Computed values

HSE06 on r2SCAN geometries run on GaAs (space group F-43m), ordered alloy with Al on 1 of 8 Ga sites, neutral Ga7AlAs8 cell of symmetry F-43m, in shear on (111) along [11-2], other stresses relaxed (remark: on a coarse k-mesh that may miss the band edges) finished: energy gap E_g at the strain where the r2SCAN stress is largest (top of the filled states to bottom of the empty states, vanishing if the solute adds free electrons or holes) = 0.00 eV
r²SCAN run on AlAs (space group F4̄3m), under uniaxial compression along [111], all other stress components relaxed (remark: on a k-mesh that may miss the band edges) finished: calculated band-gap energy at 10% strain in compression = 0.62 eV, calculated band-gap energy at 12% strain in compression = 0.34 eV, calculated band-gap energy at 14% strain in compression = 0.00 eV, calculated band-gap energy at 16% strain in compression = 0.00 eV, calculated band-gap energy at 18% strain in compression = 0.00 eV